First-principles data

VW4Mo4 [#69]; Eliashberg theory (on r²SCAN's linear response, with PBEsol's spin-orbit correction); γ (r2SCAN, with SOC correction if any): 11.15 mJ/(mol K²); anisotropic Migdal–Eliashberg critical temperature Tc (r²SCAN, SOC-corrected where applicable): 0.0 K; electron-phonon coupling constant: 0.25; superconducting transition temperature from isotropic Eliashberg theory: 0.0 K; λ⟨ω²⟩ (r2SCAN, with any SOC correction): 151 meV²; ω_log (r2SCAN, with any SOC correction): 22.4 meV
InSi2P (100) [#4]; r²SCAN+rVV10; γ_surf: 1.02 J/m2
Tl3AsS3 [#198]; r²SCAN+rVV10; volumetric mass density: 6.93 g/cm³; energy above the convex hull of competing phases: -25 meV/atom; energy of cohesion: 3.16 eV per atom [measured: Tl3AsS3 (ellisite, R3m): density 7.04 g/cm³ (X-ray density, X-ray diffraction)]
NiBeSi [#62]; GGA-PBEsol; E_f: -0.40 eV per atom